DFT results

NbReSi4 (space group C2/m, #12), (100)-oriented surface, d_slab = 4.0 Å by GGA-PBEsol => work function Φ 4.49 eV
GeSb2Se4, neutral Ge-on-Se antisite (site 4 of 4) in a sheet, 28-atom cell by rev-vdW-DF2 (remark: doubtful) => work function Φ 5.16 eV
Bi2Sb2As2Se2Te7, I substituting for Se (6-fold site) in a sheet, 1 in 4 by GGA-PBE (remark: doubtful) => work function Φ 4.20 eV
GePd2Si (space group P21, #4), (100)-oriented surface, d_slab = 14.8 Å by PW91 => work function Φ 4.51 eV
CoFe (space group Cmmm, #65), (010)-oriented surface, d_slab = 10.0 Å by GGA-PBEsol => work function Φ 5.06 eV
Se4SnTi (space group P2/m, #10), nanosheet, 1-layer-thick film by LDA => work function Φ 5.84 eV
GeLaPt2Si, (010)-oriented film, ~11 Å slab cut parallel to {100} of the tetragonal parent structure, with Sc occupying the outermost La sites by BLYP => work function Φ 3.99 eV
SrLaBi (space group I4/mmm), (100) surface, 9.8 Å film by GGA-PBE => work function Φ 2.78 eV
Hf2RhV (space group P4/mmm, #123), (110)-oriented surface, d_slab = 9.1 Å by r²SCAN => work function Φ 4.14 eV
Au2Sc (space group I4/mmm, #139), (100)-oriented surface, d_slab = 7.0 Å by GGA-PBE => work function Φ 3.48 eV
InLiO, (110) film, about 9 Å thick (on the ordered crystal's own axes), with Tl for the outermost In by GGA-PBE (remark: doubtful) => work function Φ 4.15 eV
BaSi4Sr (space group C2221, #20), (110)-oriented surface, d_slab = 6.7 Å by r²SCAN => work function Φ 3.32 eV
CuSe (space group Pmmn, #59), nanosheet, 1-layer-thick film by LDA => work function Φ 4.97 eV
C2NbTi (space group R-3m, #166), (10-10)-oriented surface, d_slab = 3.6 Å by r²SCAN => work function Φ 3.53 eV
NiRuSi4 (space group P4/mmm, #123), (101)-oriented surface, d_slab = 12.7 Å by r²SCAN => work function Φ 5.13 eV
Al, (0001)-oriented film, roughly 7 angstroms thick by GGA-PBEsol => work function Φ 3.90 eV